Simulation summary

At the vdW-DF2 level, Zr4Se3S5 (Cm) (on the lattice of Nb4Se3S5) shows a DOS within ~0.4 eV of E_F of 0.183 states/eV per atom.
At the r2SCAN+D4 level, K2InLiTeSe (I212121) (fixed K2NaLiTeSe cell) shows a DOS within ~0.4 eV of E_F of 0.155 states/eV per atom.